Computed values

zircon-type hafnium(IV) silicate, Si_Hf–Si_Hf center, in its lowest form at each charge / DFT-HSE06 (remark: not checked against measurements) / change in defect formation energy at -1.5% volumetric strain under hydrostatic deformation, charge state 0: -253 meV / change in defect formation energy at +1.5% volumetric strain under hydrostatic deformation, charge state 0: 181 meV / change in defect formation energy at +2% biaxial strain in the (001) plane for charge state 0: -122 meV / formation enthalpy change of the defect in charge state 0 with uniaxial loading along [100] to -1% strain, preferred orientation: -249 meV / formation enthalpy change of the defect in charge state 0 with uniaxial loading along [100] to +1% strain, preferred orientation: -163 meV
ordered Hf0.5Zr0.5O2 (Pc), Al_Hf–W_Hf center, an ordered alloy, in its lowest form at each charge / DFT-HSE06 (remark: not checked against measurements) / ΔE^f (q = +1, E_F = E_v, hydrostatic, ΔV/V_0 = -1.5%): -165 meV / ΔE^f (q = +1, E_F = E_v, hydrostatic, ΔV/V_0 = +1.5%): 122 meV / formation enthalpy change of the defect in charge state +1 with -2% equibiaxial strain in the (001) plane, Fermi energy at the valence-band edge: -300 meV / formation energy change ΔE_form at the VBM for defect charge +1 (uniaxial stress ∥ [100], -1% strain): 37 meV / formation energy change ΔE_form at the VBM for defect charge +1 (uniaxial stress ∥ [100], +1% strain): -68 meV
diamond-cubic germanium, Ga_Ge–Li_i center, in its lowest form at each charge / DFT-HSE06 / change in defect formation energy at -1.5% volumetric strain under hydrostatic deformation, charge state 0: 52 meV / change in defect formation energy at +1.5% volumetric strain under hydrostatic deformation, charge state 0: -50 meV / formation energy relative to the unstrained crystal at -2% biaxial strain in the (001) plane, most stable orientation, defect charge 0: 92 meV / formation energy relative to the unstrained crystal at +2% biaxial strain in the (001) plane, most stable orientation, defect charge 0: -86 meV / formation enthalpy change of the defect in charge state 0 with uniaxial loading along [110] to -1% strain, preferred orientation: 20 meV / formation enthalpy change of the defect in charge state 0 with uniaxial loading along [110] to +1% strain, preferred orientation: -24 meV